At the r²SCAN shifted to the HSE06 gap level, BiPdSbO6 [P-31c, No. 163] shows a refractive index at 589 nm (across c) of 2.81 and a refractive index at 589 nm (along c) of 2.73.
At the r²SCAN shifted to the HSE06 gap level, the potassium bismuth beryllium fluoride KBiBeF6 [P21/m, No. 11] shows a refractive index at 589 nm (perpendicular to the ab plane) of 1.58, a refractive index at 589 nm (along a) of 1.59 and a refractive index at 589 nm (along b) of 1.60.